{"formula": "Nb at the Σ5 (210)[001] symmetric tilt grain boundary in bcc Mo", "case": "substituting for Mo on the boundary plane, one solute atom per 0.89 nm²", "xc": "r2SCAN", "remark": "this method missed its lab check", "segregation energy relative to a substitutional site in bulk Mo (negative = favorable segregation) [eV]": 0.17}